DFT results

Calculations on a neutral Mn-on-Ni antisite defect in orthorhombic MnNiF4 (space group Cmmm, no. 65) (24-atom supercell, referenced to the pure elements) with DFT-PBEsol (remark: doubtful) yield an E_form of -1.7 eV. Calculations on a neutral Cd monovacancy in monoclinic Mg5Cd (space group C2/m, no. 12) (Mg-rich case, periodic cell with 36 atoms) with LAK (remark: doubtful: it includes the strain energy of another functional's geometry) yield an E_form of 1.0 eV. Calculations on a neutral Mg monovacancy in cubic Sc2MgO4 (space group Fd-3m, no. 227) (28-atom supercell, referenced to the pure elements) with DFT-r2SCAN (remark: doubtful: it includes the strain energy of another functional's geometry) yield an E_form of 9.8 eV. With DFT-PBEsol, we obtain for a neutral Al monovacancy in orthorhombic lithium tetrabromoaluminate (space group Cmmm, no. 65) (48-atom supercell, referenced to the pure elements) an E_form of 6.5 eV. Calculations on a neutral Ga monovacancy in cubic GaAl3N4 (space group P-43m, no. 215) (32-atom supercell, referenced to the pure elements) with PET-OMat-S (machine-learned potential) yield an E_form of 7.4 eV. Calculations on a neutral Fe-on-S antisite in marcasite FeS2 (space group Pnnm) (under +2% of biaxial strain in the (001) plane, 24-atom cell, Fe-rich) with LAK (remark: doubtful: it includes the strain energy of another functional's geometry) yield an E_form of 3.0 eV. With PBE+D3(BJ), we obtain for a neutral Al-on-Sb antisite defect in trigonal Al3As2Sb (space group P3m1, no. 156) (24-atom supercell, referenced to the pure elements) (remark: doubtful) an E_form of 1.9 eV. With MACE-MPA-0+D3(BJ) (machine-learned potential), we obtain for a neutral S interstitial in 1T-hafnium disulfide (in-plane strain: -3% biaxial, plane: (0001), cell size: 27 atoms, μ_Hf at the Hf-rich limit) an E_form of 4.2 eV. Calculations on a neutral Bi monovacancy in tetragonal BiCuSeO (space group P4/nmm, no. 129) (32-atom supercell, referenced to the pure elements) with DFT (LDA) (remark: doubtful) yield an E_form of 1.7 eV. With SevenNet-l3i5 (machine-learned potential), we obtain for a neutral In-on-Sb antisite defect (next to 4 Al) in trigonal In3GaAl2Sb6 (space group P3m1, no. 156) (36-atom supercell, referenced to the pure elements) an E_form of 1.2 eV. With PET-OMat-S (machine-learned potential), we obtain for neutral Li at an interstitial site in monoclinic ScInAl2N4 (space group Pm, no. 6) (32-atom supercell, referenced to the pure elements) an E_form of 0.6 eV. With DFT-PBEsol, we obtain for a neutral W monovacancy in tetragonal tungsten disilicide (Si-rich case, periodic cell with 27 atoms) an E_form of 2.1 eV. Calculations on a neutral C interstitial in CrAsBr (space group R3m) (24-atom cell, from the pure elements) with WC (remark: doubtful: it includes the strain energy of another functional's geometry) yield an E_form of 1.9 eV. With DFT-PBE, we obtain for a neutral Al vacancy in InAlPAs (space group R3m) (28-atom cell, from the pure elements) an E_form of 3.9 eV. With SevenNet-0+D3(BJ) (machine-learned potential), we obtain for a neutral Te monovacancy in alpha-tellurium dioxide (O-rich case, periodic cell with 24 atoms) an E_form of 1.4 eV. Calculations on a neutral Sb-on-Co antisite (12-fold site) in Co2Sb (space group P4/nmm) (24-atom cell, Co-rich) with DFT-PBEsol yield an E_form of 1.9 eV. Calculations on a neutral S monovacancy (site 1 of 2) in trigonal Pt3S2Se4 (space group P3m1, no. 156) (36-atom supercell, referenced to the pure elements) with DFT (LDA) (remark: doubtful: it includes the strain energy of another functional's geometry) yield an E_form of 2.1 eV. Calculations on a neutral Te-on-Pd antisite defect in trigonal PdTeSe (space group P3m1, no. 156) (27-atom supercell, referenced to the pure elements) with PET-OMat-S (machine-learned potential) yield an E_form of 1.4 eV. Calculations on a neutral Ga-on-Cd antisite defect in spinel cadmium gallate (28-atom supercell, referenced to the pure elements) with MACE-MPA-0 (machine-learned potential) yield an E_form of -1.2 eV. Calculations on a neutral He interstitial in ThAu2 (space group P6/mmm) (36-atom cell, Th-rich) with DFT-r2SCAN yield an E_form of 2.1 eV. Calculations on a neutral In vacancy (site 2 of 2) in bixbyite In2O3 (space group Ia-3) (40-atom cell, O-rich) with DFT-PBE (remark: doubtful) yield an E_form of 4.6 eV. With DFT-PBE, we obtain for a neutral Si vacancy in fluorite-type CoSi2 (space group Fm-3m) (24-atom cell, Si-rich) an E_form of 2.4 eV. Calculations on a neutral Si monovacancy (3-fold site) in hexagonal Si2CGe (space group P63mc, no. 186) (32-atom supercell, referenced to the pure elements) with DFT (LDA) yield an E_form of -0.4 eV. With DFT-PBE, we obtain for a neutral Hf monovacancy (next to 6 N) in trigonal Hf2TiCN2 (space group P3m1, no. 156) (24-atom supercell, referenced to the pure elements) (remark: doubtful: it includes the strain energy of another functional's geometry) an E_form of 3.3 eV.